DFT results

We ran r²SCAN+rVV10 on Si(OEt)4 adsorbed on bare α-quartz SiO2(0001), closed by siloxane bridges (molecularly adsorbed at 0.70 per nm²) (remark: not checked against measurements) and found that its E$_{ad}$ (negative values indicate attraction to the surface) is -0.75 eV.